Calculated properties

compound & case & method & remark & min. optical phonon freq. at Γ (48 atoms/cell, no NAC) [cm⁻¹] & highest long-wavelength optical phonon frequency (48-atom cell, no longitudinal-transverse splitting) [cm⁻¹] \\
\hline
anatase TiO2 with 1 Pb for Ti and 2 Ta for Ti in 16 formula units & lowest arrangement found, stress-free, space group P1 & DFT (PBEsol) & not checked against measurements & 47 & 928 \\
(Nd, Ta) co-doped rutile TiO$_2$ with 1 Nd and 1 Ta on Ti sites in 16 formula units & lowest-energy arrangement identified, zero stress, space group Cm (No. 8) & DFT (PBEsol) & not checked against measurements; the rutile cell is partly reconstructed; the rutile cell can't hold a distortion that may lower it & 33 & 822 \\